Compound & Space group & Functional & Mean electron effective mass [m_e] \\
\hline
NaLiPdH$_{4}$ & I$\bar{4}$m2 & LDA & 0.39 \\